First-principles data

Calculations on Ca2InGa2 in Cmmm with r²SCAN yield a density of states at the Fermi level of 0.41 per eV per atom.

Calculations on Cu$_{2}$HfGa in Fm$\bar{3}$m, cubic with r²SCAN yield a density of states at the Fermi level of 0.27 per eV per atom.